With DFT-LDA, we obtain for platinum diselenide (space group P6_3/mmc) (remark: doubtful: it includes the strain energy of another functional's geometry) a relative energy vs. the P21/c polymorph of 250.1 meV atom⁻¹.
With GGA-PBEsol, we obtain for AlGaSnBi2 (space group P4_2/mmc) (remark: doubtful) a total energy with respect to the P4/nmm-ordered phase of -9.769 meV atom⁻¹.
With BLYP, we obtain for a sheet of CdBr2 (+2% uniaxial strain in its plane, at right angles to a shortest lattice vector, other dimensions held) (remark: without LO-TO splitting) a highest optical phonon frequency at Γ of 157 cm^-1.
With HSE, we obtain for TiNb5Ga2C2 (space group Amm2) (constrained to the Zr5TiGa2C2 lattice) a calculated energy gap of 0.00 eV.
Measurements on unstrained Mn3Ge (D0_22, I4/mmm) find a saturation moment per atom of 0.23 μB (298 K, composition Mn3.4Ge). Calculations on hexagonal Mn3Ge (space group P6_3/mmc) (uniaxial strain ε = +1.5% along [0001]) with r²SCAN yield a net spin moment of 2.64 μB/atom.
With r²SCAN, we obtain for Sc5Co4Ga (space group P4/mmm) (under uniaxial strain of +2.4% in the [100] direction, other dimensions fixed) a DOS within ~0.2 eV of E_F of 0.379 states/eV per atom, a spin polarization near the Fermi level of 14.51 % and a largest single-site spin moment (m_max) of 1.221 μ_B.
With HSE, we obtain for Lu3PtAu2 (space group P4/mmm) a heat of formation of -1.05 eV atom⁻¹.
With GGA-PBEsol, we obtain for V4FeIr5 (space group P4/mmm) a heat of formation of -0.41 eV atom⁻¹.
Calculations on TaWMo3 (space group Cm) with r²SCAN yield a V/N of 16.2 Å3/atom.
With SevenNet-0 (machine-learned potential), we obtain for Hf2ZrTiSi4 (space group Pm) (uniaxial strain ε = -1.5% along [100]) an energy relative to the unstrained structure of 2.448 meV atom⁻¹ and a uniaxial stress (tension positive) of -3.112 GPa.
When Ga0.6In0.4P (alloy, F-43m) is measured, the optical gap is 1.85 eV (continuous film 3-3.5 nm thick on GaP(111), made by In ion implantation and annealing, optical absorption edge extrapolation). Calculations on In2Ga3P5 (space group Imm2) (biaxial ε_∥ = -1.6%, (100) plane) with r²SCAN yield a calculated direct gap E_g,dir of 1.601 eV.
Calculations on MoW8 (space group I4/mmm) with GFN1-xTB (tight binding) yield a V/N of 17.2 Å3/atom.
Calculations on 6R-tantalum(IV) sulfide ((0001) in-plane biaxial strain of -4.5%, no out-of-plane cell relaxation) with r2SCAN+D3(BJ) yield a DOS within ~0.2 eV of E_F of 0.505 states/eV per atom, an energy relative to the unstrained structure of 69.68 meV atom⁻¹ and a mean in-plane stress (negative in compression) of -13.86 GPa.
With HSE, we obtain for BaRhSO6 (space group P312) (under +0.75% shear between [0001] and [11-20]) a net spin moment of 0.11 μB/atom.
Calculations on CmO2 (space group Fm-3m) (biaxial ε_∥ = -1%, (111) plane) with PBEsol+U yield a largest single-site spin moment (m_max) of 6.442 μ_B.
With r²SCAN, we obtain for Mo2TiCrN4 (space group Imma) (constrained to the Hf2TiCrN4 lattice) a calculated energy gap of 0.00 eV.